Calculated properties

Within HSE, regular network O atom close to the interface of amorphous Al$_2$O$_3$ on amorphous In$_3$GaZn$_2$O$_8$ (0.4 Å into the amorphous Al2O3 from interface 2, total charge +1, reaction: O-H → H on another O, sought towards the channel's middle) (remark: one path at one site in one model; not checked against measurements) is found to have a forward energy barrier of 0.59 eV, a reverse barrier of 1.11 eV and an E$_{FS}$ − E$_{IS}$ of -0.52 eV.